DFT results

compound & symmetry & system & theory & remark & result \\
\hline
monoclinic ZrTiGe4O12 & C2 & neutral Li at an interstitial site (Li_i), 36-site supercell, all Δμ = 0 relative to the elemental phases & PET-OMat-S (machine-learned potential) & doubtful & formation energy -2.3 eV \\
orthorhombic NbCo5PtAl & Amm2 & - & PBEsol+DMFT & - & largest lasting moment of a d shell in the paramagnet 0.734 μB; largest instantaneous moment of a d shell 1.735 μB; mass enhancement of the quasiparticles 1.839 \\
monoclinic PdAl3 & P21/m & Si on the Al site (SiAl) (3-fold site), site fraction 1/36 & DFT-PBEsol & - & substitution energy 1.0 eV \\
tetragonal RhIn2 & P4/mmm & Pd on the Rh site (PdRh), site fraction 1/8 & hybrid DFT (HSE06) & - & density of states within about 0.4 eV of the Fermi level 0.387 states/eV per atom \\
hexagonal Y2RuFe3 & P63/mmc & - & DFT (r2SCAN) & doubtful & volume 17 Å³ per atom \\
PbFCl-type CaHCl & - & Na on the Ca site (NaCa), site fraction 1/8 & DFT-PBEsol & - & calculated widest gap near the Fermi level 3.188 eV; calculated gap between filled and empty levels 0.000 eV \\
hexagonal PtS2 & P63mc & 2D slab, 2L & r²SCAN+D3(BJ) & doubtful & ionization potential 6.1 eV \\
cubic TaNi2Al & Fm-3m & (110) slab, d_slab = 10.5 Å & DFT (r2SCAN) & - & mean distance to the nearest neighbour 2.488 Å; distance between the film's outermost nuclei 8.451 Å; shortest distance between two atoms 2.442 Å \\